DFT results

When MnPdAuZn in I-4m2 is calculated with r2SCAN meta-GGA, the mean Bader charge (Mn) is 0.90 e, the mean Bader charge (Pd) is -0.49 e, the mean Bader charge (Au) is -0.81 e and the mean Bader charge (Zn) is 0.40 e. We ran r2SCAN meta-GGA on Al$_2$IrMgBa in P4/mmm and found that its site moments (Ba) is 0.11 μB and its site moments (Ir) is 0.12 μB. We ran r2SCAN meta-GGA on the 99Ru nuclear gamma resonance (NGR) spectrum of PtRu in R-3m and found that its isomer shift against Ru metal (Ru) is -0.06 mm/s, its quadrupole coupling (Ru) is 0.10 mm/s, its field gradient Vzz (Ru) is 1.27 ×10²¹ V/m² and its field gradient's asymmetry (Ru) is 0.00. When AlIrY$_2$ in P2$_1$/m is calculated with r2SCAN meta-GGA, the states at Fermi level with spin-orbit coupling is 0.71 per eV per atom and the cohesive energy with spin-orbit coupling is 5.26 eV/atom. We ran r2SCAN meta-GGA on GaSrS$_3$ in P-1 and found that its electron effective mass is 0.96 m_e. When InFe$_3$Ge$_2$ in P6/mmm is calculated with r2SCAN meta-GGA, the unscreened plasma energy of free electrons is 2.31 eV, the least unscreened plasma energy over polarisations is 2.17 eV, the lowest plasmon is 15.98 eV, the sunlight absorbed by an opaque piece is 46 %, the daylight through a 10 nm film is 20 % and the width of hyperbolic range is 0.00 eV. When Au$_2$PdTi$_2$ in Cmcm is calculated with r2SCAN meta-GGA, the electrons per atom (filled shells, Ti 3d) is 2.8, the band centre from the Fermi level (filled shells, Ti 3d) is -1.77 eV, the electrons per atom (filled shells, Pd 4d) is 9.2, the band centre from the Fermi level (filled shells, Pd 4d) is -3.57 eV, the electrons per atom (filled shells, Au 5d) is 9.6 and the band centre from the Fermi level (filled shells, Au 5d) is -5.09 eV. When SnPt$_3$Sr$_2$Ge$_4$ in P-4m2 is calculated with r2SCAN meta-GGA, the resistivity times mean free path along worst axis is 41.5 ×10⁻¹⁶ Ω m². We ran r2SCAN+U on PuFeBaO$_6$ in P-31c and found that its electrons per atom (filled shells, Ba 5p) is 5.9, its band centre from the valence band top (filled shells, Ba 5p) is -10.50 eV, its electrons per atom (filled shells, Fe 3d) is 5.6, its band centre from the valence band top (filled shells, Fe 3d) is -5.61 eV, its electrons per atom (filled shells, Pu 6d) is 1.6 and its band centre from the valence band top (filled shells, Pu 6d) is -3.72 eV. When ZrNa$_2$KF$_8$ in P2/m is calculated with r2SCAN meta-GGA, the mean Bader basin volume (K) is 19.2 Å³, the mean Bader basin volume (Na) is 8.7 Å³, the mean Bader basin volume (Zr) is 9.8 Å³ and the mean Bader basin volume (F) is 16.7 Å³. When VRb$_2$PoSe$_2$ in C2/m is calculated with r2SCAN+rVV10 shifted to the HSE06 gap, the calculated onset above band gap is 0.38 eV, the onset of direct absorption at 10 per μm is 2.42 eV, the direct absorption at 589 nm is 2.0 per μm and the efficiency of an ideal solar cell 0.5 μm thick by direct absorption is 16.1 %. When GaPt$_2$MgCa in I-4m2 is calculated with r2SCAN meta-GGA, the interband ε2 (0.5 eV) is 51, the interband ε2 (0.75 eV) is 26, the interband ε2 (1 eV) is 27, the interband ε2 (1.25 eV) is 26, the interband ε2 (1.5 eV) is 16 and the interband ε2 (2 eV) is 12.